Task: estimate the r2SCAN on r2SCAN+rVV10 geometries result for a Pt atom (in C9H15Pt; bonded to 8 C) of the adsorbed product of the step Pt(MeCp)Me3 → C9H15Pt* + H* (Pt(MeCp)Me3 dissociates at a C-H bond of the ring's methyl) on clean (0001) surface of ruthenium (surface coverage 0.99 nm⁻²) (remark: the product may have lower forms).
Answer: Bader charge of Pt (ground state) 0.51 e

Q: What does transition-state theory on optB88-vdW//r2SCAN+rVV10 give for HfCl4 adsorbed on a full inhibitor layer of 1,2,4-triazole (bound by triazole → C2H2N3* + ½ H2; 5.4 per nm²), less one molecule per cell, on bare copper(111) (A = 1.48 nm², P = 10 Pa) (remark: not checked against measurements; the inhibitors move aside, over an unknown barrier; with estimated vibrations)?
A: The log10 of the equilibrium fractional coverage by the intact molecule, ignoring reactions (250 °C) is 0.0.

Q: What does harmonic transition-state theory on optB88-vdW//rev-vdW-DF2 give for scission of surface-bound CF2C(O)CC(CF3)O into surface-bound CF3C(O)CCO and CF2 on Ir(211) (remark: the same calculation in rev-vdW-DF2 missed its lab check on barriers)?
A: The log10 of the forward rate constant in s⁻¹ (200 °C) is 7.0, the log10 of the forward rate constant in s⁻¹ (300 °C) is 8.2, the log10 of the forward rate constant in s⁻¹ (400 °C) is 9.0 and the log10 of the backward rate constant in s⁻¹ (300 °C, per site at unit coverages) is 2.4.

Q: What does ωB97X-D3(BJ) give for gaseous Rh(C5Me5)(cod) (name: (1,5-cyclooctadiene)(pentamethylcyclopentadienyl)rhodium)?
A: The Hirshfeld charge on the Rh atom is 0.35 e, the Hirshfeld charge on the pentamethylcyclopentadienyl ligand is -0.08 e and the Hirshfeld charge on the 1,5-cyclooctadiene ligand is -0.27 e.